First-principles data

formula  symmetry  system  theory  remark  result
wurtzite AlN  P63mc  O on N's site next to Si on Al's site, in its lowest form at each charge  hybrid DFT (HSE06)  not checked against measurements  transition level above valence band (0/-1) 5.57 eV; pressure coefficient of the transition level's height above the valence band (0/-1) 6 meV/GPa; pressure coefficient of the transition level's depth below the conduction band (0/-1) 38 meV/GPa
HfSiO4  #141  vacancy–B defect pair (V_O–B_Si), in its lowest form at each charge  DD-r2SCAN  not checked against measurements  transition level above valence band (+2/+1) 0.83 eV; pressure coefficient of the transition level's height above the valence band (+2/+1) -21 meV/GPa; pressure coefficient of the transition level's depth below the conduction band (+2/+1) 45 meV/GPa
diamond cubic Si  -  substitutional N, net spin 1 μB at charge 0 and 0 μB at charge -1  hybrid DFT (HSE06)  -  transition level above valence band (0/-1) 0.93 eV; transition level below conduction band (0/-1) 0.21 eV
one additional In atom in an sp²-bonded amorphous BN network  -  mean over cells' lowest sites  HSE06 on r2SCAN geometries  not checked against measurements; the glass is a bond-switching model; charge or spin leaves the guest in some cells; inside a band  transition level above valence band (+2/+1) -0.18 eV
4H-SiC  -  Mg at the Si position, on the quasi-cubic site of Si, net spin 2 μB at charge 0 and 1 μB at charge -1  HISS  this method missed its lab check  transition level above valence band (0/-1) 0.91 eV; transition level below conduction band (0/-1) 2.77 eV
α-Al2O3  #167  Er at the Al position  hybrid DFT (HSE06)  the host's gap may be too narrow; 4f levels left out  transition level above valence band (+1/0) 0.38 eV; transition level below conduction band (+1/0) 7.73 eV
ZB GaAs  -  interstitial O atom, in its lowest form at each charge  DFT (r2SCAN)  one charge would lose its carrier to a band  transition level above valence band (0/-2) 0.97 eV; pressure coefficient of the transition level's height above the valence band (0/-2) -17 meV/GPa; pressure coefficient of the transition level's depth below the conduction band (0/-2) 128 meV/GPa
vacancy of Mo beside O on S's site in free-standing monolayer 2H-MoS2  -  -  dielectric-dependent range-separated hybrid r2SCAN  such values missed their lab check  transition level above valence band (-1/-2) 2.40 eV; transition level below conduction band (-1/-2) 0.35 eV; transition level relative to the vacuum level (-1/-2) -4.26 eV
Cr_Zr point defect in suspended monolayer 1T-ZrS2  -  -  hybrid DFT (HSE06)  depends on the cell's size; one charge is never the lowest in HSE06 (negative U); such values missed their lab check  transition level above valence band (+1/0) 0.67 eV; transition level below conduction band (+1/0) 1.38 eV; transition level relative to the vacuum level (+1/0) -6.43 eV
tungstenite (WS2)  #194  Gd at the W position  HSE06 + a hydrogenic model with r2SCAN's band mass  the carriers may be the host's own; not converged with the cell's size; not checked against measurements; 4f levels left out  transition level above valence band (0/-1) 0.09 eV; transition level below conduction band (0/-1) 1.50 eV
ordered Hf0.5Zr0.5O2  #7  Cu at the Hf position, net spin 4 μB at charge +1 and 3 μB at charge 0  HISS  one charge is never the lowest (negative U); the same atoms are lower as another defect; the spin is unsure; the host itself traps this carrier about as well; this method missed its lab check  transition level above valence band (+1/0) 1.05 eV; transition level below conduction band (+1/0) 5.45 eV
added Sb atom in organosilicate glass (SiCOH), methyl-to-silicon ratio 2:3  -  mean over cells' lowest sites  PBEsol on r2SCAN geometries  not checked against measurements; the glass is a bond-switching model  transition level above valence band (+2/+1) 0.10 eV; transition level above valence band (+1/0) 2.44 eV; transition level above valence band (0/-1) 4.16 eV
cubic Dy2O3  -  S at the O position  r2SCAN with HSE06 band edges  an unsure finite-size correction; the host's gap may be too narrow; 4f levels left out  transition level above valence band (+6/+4) 0.85 eV; transition level below conduction band (+6/+4) 4.60 eV; transition level above valence band (+4/+2) 0.95 eV; transition level below conduction band (+4/+2) 4.50 eV
B-Ta2O5  C2/c  As on Ta's site  hybrid DFT (HSE06)  the host's gap is unsure  transition level above valence band (0/-2) 3.03 eV; transition level below conduction band (0/-2) 1.73 eV
Au adatom on free-standing monolayer InSe  -  -  rev-vdW-DF2  such values missed their lab check  transition level above valence band (+1/0) 0.89 eV; transition level below conduction band (+1/0) 0.57 eV; transition level relative to the vacuum level (+1/0) -5.27 eV; transition level above valence band (0/-1) 1.48 eV; transition level below conduction band (0/-1) -0.02 eV; transition level relative to the vacuum level (0/-1) -4.67 eV
adjacent top–bottom S vacancy pair in free-standing monolayer 1T-SnS2  -  -  hybrid DFT (HSE06)  such values missed their lab check  transition level above valence band (0/-1) 2.73 eV; transition level below conduction band (0/-1) -0.21 eV; transition level relative to the vacuum level (0/-1) -4.71 eV; transition level above valence band (-1/-2) 2.97 eV; transition level below conduction band (-1/-2) -0.45 eV; transition level relative to the vacuum level (-1/-2) -4.47 eV